| formula | space group | method | L* (CIELAB colour) | CIELAB a* | color parameter b* | chroma (C*<sub>ab</sub>) |
|---|---|---|---|---|---|---|
| Pd<sub>6</sub>Sn<sub>2</sub>Se | No. 189 | r2SCAN | 79 | -1 | 5 | 5 |